DFT results

O at an interstitial site in amorphous In-Ga oxide (In:Ga = 1:5 at. ratio), at a site where it rests at charge 0 as a peroxide ion, with O bonded to Ga at 1.88 Å, In at 2.13 Å, and O bonded to Ga at 1.96 Å, Ga at 1.98 Å
functional: DD-PBE0
remark: a learned potential made the glass; not checked against measurements, and a related check on crystals missed; a single hole may be bound too weakly; one site in one model
(-1/0) CTL below the CBM: 1.68 eV
(-2/-1) CTL below the CBM: 1.90 eV
(-1/0) CTL above the VBM: 2.69 eV
(-2/-1) CTL above the VBM: 2.48 eV

Ca2MgPd2 [Immm, no. 71], (010) top surface, current along [100], single crystal with fully diffuse surfaces
functional: r²SCAN + a Boltzmann size-effect model
remark: not checked against measurements; its bulk resistivity comes from a calculation that missed its lab check
thin-film resistivity at 295 K and 5 nm thickness: 16.7 μΩ cm
thin-film resistivity at 295 K and 10 nm thickness: 11.6 μΩ cm
thin-film resistivity at 295 K and 20 nm thickness: 8.83 μΩ cm

an isolated pair of neutral K and Mn atoms, lowest electronic state found, relative to the separate atoms
functional: scalar-relativistic ωB97M-V
remark: not checked against measurements
interaction energy at a separation of 0.2 Å: 9061.7 eV
interaction energy at a separation of 0.25 Å: 5671.0 eV
interaction energy at a separation of 0.3 Å: 3704.6 eV
interaction energy at a separation of 0.35 Å: 2492.3 eV
interaction energy at a separation of 0.4 Å: 1731.9 eV
interaction energy at a separation of 0.45 Å: 1247.3 eV

gas-phase reaction Ru(chd)(CO)2 + cyclo[NHSiH2NHSiH2] → RuH(cyclo[NSiH2NHSiH2])(chd)(CO)2, second reactant: a molecular model of a silazane ring of two Si; surface modeled: silicon nitride; chd: 1,3-cyclohexadiene
functional: ωB97M-V//ωB97X-D3(BJ)
quantum tunnelling correction factor at 100 °C from the Eckart model for the highest transition state: 2.3
quantum tunnelling correction factor at 200 °C from the Eckart model for the highest transition state: 1.6
quantum tunnelling correction factor at 300 °C from the Eckart model for the highest transition state: 1.4
quantum tunnelling correction factor at 400 °C from the Eckart model for the highest transition state: 1.3

bare Mo(110), reaction Ru(tmm)(CO)3 → Ru(tmm)(CO)2* + CO* (Ru(tmm)(CO)3 = tricarbonyl(trimethylenemethane)ruthenium) at a full inhibitor layer of bis(dimethylamino)dimethylsilane (bound by SiMe2(NMe2)2 → SiC6H17N2* + ½ H2; 2.0 per nm²), 1.54 nm² cell
functional: rev-vdW-DF2//r²SCAN+rVV10
remark: not checked against measurements; the inhibitors move aside, over an unknown barrier
energy of the adsorbed products relative to the separated reactants: -2.28 eV

reaction Ir(MeCp)(chd)(g) + 9/2 CH3CH2OH(g) → Ir(s) + 9/2 CH3CHO(g) + 6 C2H4(g), chd: 1,3-cyclohexadiene
functional: optB88-vdW//rev-vdW-DF2
remark: this method missed its lab check, putting depositions too far uphill
ΔE_rxn (electronic): 4.09 eV
reaction free energy at 200 °C with each gas at 1 bar: -0.85 eV
reaction free energy at 300 °C with each gas at 1 bar: -1.74 eV
reaction free energy at 400 °C with each gas at 1 bar: -2.61 eV

thermal ALD of IrAl on Al/Ir-terminated IrAl(110) from Ir(Me-amd)(CO)2, then Al(C2H5)3, doses: 10 Pa for 2 s then 100 Pa for 10 s, with 5 s purges, Me-amd: N,N'-dimethylacetamidinate
functional: a mean-field microkinetic model on rev-vdW-DF2 (worse than guessing on published processes)
remark: this model missed its lab check; growth from the precursor alone may be false; the precursor already loosens a ligand as it lands; the model has no sink for the precursor's carbon, so any that stays limits growth; by-products leave only because the model's crowding weakens their binding; unlimited, CVD-like growth from an endless supply of gas, off the film's composition, with solid C favoured
net per-cycle Al growth at 200 °C: 0.041 atoms/nm²
net per-cycle Ir growth at 200 °C: 15 atoms/nm²
net per-cycle Al growth at 300 °C: 11 atoms/nm²
net per-cycle Ir growth at 300 °C: 960 atoms/nm²

a-Si2N2O, reaction Si-N + HBr → Si-Br + H-N of one molecule with one Si-N bond, at one 1.73 Å bond picked for a low transition state, with the attacked Si bonded to 1 O and 3 N, and the leaving N to 3 Si at angles of 93° and 156° to the bond, in the product
functional: r²SCAN+rVV10
remark: a learned potential made the glass; the attacked bond doesn't fully break
net Bader charge of the silicon atom under attack: 3.03 e
partial charge (Bader) on the leaving N: -2.04 e
QTAIM charge of the molecule's Br atom: -0.70 e
Bader effective charge of the H atom that undergoes transfer: 0.47 e